First-principles data

Br in place of one Si atom 1.9 Å below the Co/Si-terminated CoSi2(110) surface | rev-vdW-DF2 (remark: metastable, as the impurity lies over 1 eV lower away from the site) | signed vertical distance of Br above the clean slab's top atoms: -1.70 angstrom | distance of Br from the ideal lattice position: 0.19 angstrom | distance between Br and the closest Co atom: 2.30 angstrom | distance between Br and the closest Si atom: 2.76 angstrom | net Bader charge of Br: -0.29 e | maximum host-atom displacement: 0.39 angstrom